Calculated properties

* V3Pb in Cmcm, on the lattice of Ti3Pb: SevenNet-0 (machine-learned potential) (remark: doubtful) lowest optical phonon at the zone centre (negative if imaginary) -37.25 cm⁻¹
* CeCuOS in P4/nmm, No. 129: MACE-MPA-0 (machine-learned potential) lowest optical phonon at the zone centre (negative if imaginary) 64.89 cm⁻¹
* RuAuZn2 in P4/mmm, No. 123: DFT-LDA lowest optical phonon at the zone centre (negative if imaginary) 107.0 cm⁻¹
* MoPd3 in Pmm2: PET-OMAD-S (machine-learned potential) lowest optical phonon at the zone centre (negative if imaginary) 79.54 cm⁻¹
* Sn2As2Te5 in Cm, No. 8: PET-OMat-S (machine-learned potential) lowest optical phonon at the zone centre (negative if imaginary) -60.40 cm⁻¹
* RbLuS2 in P63/mmc: r2SCAN meta-GGA lowest optical phonon at the zone centre (negative if imaginary) 37.52 cm⁻¹, mean electronic relative permittivity 4.534, long-wavelength refractive index (mean over directions) 2.129, birefringence (extraordinary less ordinary index) -0.204
* Ti2V2Au in I4/mmm: MACE-MPA-0 (machine-learned potential) lowest optical phonon at the zone centre (negative if imaginary) 89.53 cm⁻¹
* CsBi2F7 in Cmmm, No. 65, uniaxial strain ε = +0.75% along [001]: r2SCAN meta-GGA lowest optical phonon at the zone centre (negative if imaginary) -83.65 cm⁻¹